With r²SCAN+rVV10, we obtain for cubic K$_3$Sb an n-type DOS effective mass of 0.17 m₀, a CB effective density of states at 300 K of 1.8e+18 cm⁻³, a CB1–CB2 separation of 1.73 eV, a hole mass of 4.3 m₀, a density of states effective mass of holes of 16 m₀ and an effective density of states for holes at T = 300 K of 1.6e+21 cm⁻³.
Calculations on trigonal NbRuRhO$_6$ (No. 163) with DFT-r2SCAN yield a first-neighbor distance r(Ru–O) of 1.97 Å, a first-neighbor distance r(Nb–O) of 1.99 Å and a first-neighbor distance r(Rh–O) of 2.05 Å.